Simulation summary

aqueous Ge(OH)F$_2$-OGe(OH)$_3$ + HF reaction (Ge–O cleavage, GeO$_2$ cluster model), microsolvated by 3 extra waters, 1 mol/L etchant, associative route | r2SCAN-D4/SMD//B3LYP-D4 (remark: this method missed its lab check) | reactant-complex free energy at 25 °C, referenced to the free reactants: 7.6 kJ/mol | free-energy difference at 25 °C (first intermediate, an adduct, minus separated reactants): -29.1 kJ/mol | ΔG$_{TS2}$ relative to the free reactants (Ge-O bond forming, T = 25 °C): 0.4 kJ/mol | ΔG of the second intermediate vs. separated reactants (adduct, 25 °C): -31.9 kJ/mol | G(INT3, adduct) − G(separated reactants) at 25 °C: -19.4 kJ/mol | ΔG(separated reactants → adduct Int4) at 25 °C: -15.1 kJ/mol
rutile TiO$_2$ (#136), Al substituting for Ti, charge +1, spin 1, about Cs symmetry, nucleus: O with 3 Ti at 1.92 to 2.04 Å, 2.75 Å from the atom with the most spin, mean of 2 alike | hybrid DFT (HSE06) | p-projected spin magnetization within the atom's PAW sphere: 0.045 electrons
ZnInGaO$_4$ (#160), Ti substituting for Zn, ordered cell, defect charge +2, defect density 1e20 cm⁻³, relaxation time approximation at 300 K, scattering by free carriers not included | r2SCAN + T-matrix and Boltzmann transport (remark: this method missed its lab check on dopants that give free carriers; the defect's scattering is probably a little low; the real, disordered material conducts heat much less well) | ν at 50% cumulative κ$_L$: 1.5 THz | mean free path below which phonons carry 50% of the heat: 230 nm
gas-phase reaction CH2Br2 → CH2Br + Br | a collision-limit estimate on ωB97M(2)//PBE0-D3(BJ) (remark: not checked against measurements) | upper-limit estimate of log10(k$_∞$ / s⁻¹) at T = 200 °C: -12.9 | upper-limit estimate of log10(k$_∞$ / s⁻¹) at T = 300 °C: -7.7 | upper-limit estimate of log10(k$_∞$ / s⁻¹) at T = 400 °C: -4.0
reaction Co(Me-amd)* → Co* + Me-amd* on Al/Co-terminated CoAl(110), Me-amd: N,N'-dimethylacetamidinate | r2SCAN+rVV10//rev-vdW-DF2 (remark: this method puts whole depositions too far uphill; the energy of spin polarization is rev-vdW-DF2's; the program warned about an electronic state; the slab's lower magnetic state isn't used) | reaction energy E$_{rxn}$, non-interacting separate adsorbates: -0.11 eV
Ni$_2$Si (#62), Ni_Si-V_Si pair | DFT (r2SCAN) (remark: not checked against measurements; uses lower magnetic states in which it wasn't relaxed) | migration volume along b: 1.0 Å3 | attempt frequency for hops along the b axis (Vineyard theory): 11 THz | magnitude of the imaginary frequency at the saddle point along b: 2.4 THz
gaseous InMe2(dmp), name: (3-dimethylaminopropyl)dimethylindium (DADI) | ωB97M-V//ωB97X-D3(BJ) (remark: the ion is at best metastable) | indium 5p content of the orbital containing the added electron in the rearranged negative ion: 58 % | indium 5s content of the orbital containing the added electron in the rearranged negative ion: 17 % | carbon 2p content of the orbital containing the added electron in the rearranged negative ion: 10 % | hydrogen 1s content of the orbital containing the added electron in the rearranged negative ion: 5 % | fraction of the rearranged anion's excess-electron orbital lying outside the occupied free-atom shells: 6 % | ⟨r²⟩^(1/2) of the extra electron's orbital in the rearranged anion: 2.3 Å
B19 MoIr (Pmma), averaged over orientations, single crystal with fully diffuse surfaces | PBEsol + a Boltzmann size-effect model (remark: not checked against measurements; its bulk resistivity comes from a calculation that missed its lab check) | ρ$_{film}$ (5 nm, 295 K): 16.9 μΩ-cm | ρ$_{film}$ (10 nm, 295 K): 13.4 μΩ-cm | ρ$_{film}$ (20 nm, 295 K): 11.6 μΩ-cm | ρ$_{film}$ (50 nm, 295 K): 10.5 μΩ-cm
gas-phase dissociative ionization e⁻ + InH2(NMe2) → InH2⁺ + NMe2 + 2 e⁻ | r2SCAN-D4//ωB97X-D3(BJ) (remark: not checked against measurements) | minimum energy thermochemically required for the reaction at 0 K: 9.26 eV
polar orthorhombic (Pca2_1) HfO$_2$, Gd on 6.25% of cation sites, Ce on 3.12% of cation sites, compensating O vacancies on 1.56% of O sites, cell and ions relaxed to zero stress, single Hf$_{29}$Gd$_2$CeO$_{63}$ SQS cell, single-domain state, 1 along the long axis, 3 along P measured from the fluorite phase | hybrid DFT (HSE06) (remark: not checked against measurements) | e33: -1.22 C m⁻² | e31: -1.60 C m⁻² | e32: -1.36 C m⁻² | e15: -0.23 C m⁻² | e24: 0.53 C m⁻²
the gas-phase ligand exchange SiCl(CH3)3 + AlCl3 → SiCl2(CH3)2 + Al(CH3)Cl2 | transition-state theory with Eckart tunneling on ωB97M-V//ωB97X-D3(BJ) (remark: not checked against measurements) | log10 P$_{rxn}$ (per collision, T = 100 °C, high-pressure limit): -23.5 | log10 P$_{rxn}$ (per collision, T = 200 °C, high-pressure limit): -19.8 | log10 P$_{rxn}$ (per collision, T = 300 °C, high-pressure limit): -17.4 | log10 P$_{rxn}$ (per collision, T = 400 °C, high-pressure limit): -15.6
gas-phase dissociative electron attachment e⁻ + ZnMe(iBu) → Zn(iBu) + CH3⁻ | PBE0-D3(BJ)//ωB97X-D3(BJ) (remark: not checked against measurements) | minimum energy thermochemically required for the reaction at 0 K: 3.06 eV